First-principles data

| Compound | System | Functional | Remark | Result |
|---|---|---|---|---|
| a free-standing (-111) film of 6 cation layers cut from monoclinic (P21/c) HfO2 | bare | LDA on r²SCAN+rVV10 geometries | not checked against measurements | E_surf (mean of both faces) 1.40 J m-2; ΔE_tot w.r.t. the bulk P21/c phase 316.0 meV per cation; absolute vacuum-level difference between the two surfaces 0.00 eV |
| polar o-phase (Pca21) ZrO2 (010) film with 6 layers of metal ions and vacuum on both sides | polar axis ∥ c, biaxial strain ε = -3%, uncapped | LDA on r²SCAN+rVV10 geometries | not checked against measurements | E_surf (mean of both faces, relative to the equally strained crystal) 2.16 J m-2; ΔE vs. unstrained bulk m-phase (P21/c) 632.6 meV per cation; E_bulk(parent crystal, same strain) − E_bulk(monoclinic P21/c, unstrained) 65.0 meV per cation; absolute vacuum-level difference between the two surfaces 0.03 eV |
| polar o-phase (Pca21) Hf0.5Zr0.5O2 (100) film with 8 layers of metal ions and vacuum on both sides | c-axis polarization, alternating hafnium and zirconium planes, uncovered surfaces | LDA on r²SCAN+rVV10 geometries | not checked against measurements | E_surf (mean of both faces) 1.83 J m-2; ΔE_tot w.r.t. the bulk P21/c phase 407.2 meV per cation; energy of the parent bulk crystal relative to the bulk monoclinic (P21/c) phase 43.3 meV per cation; electron potential energy in vacuum outside the positive polar surface minus that outside the negative one -0.26 eV |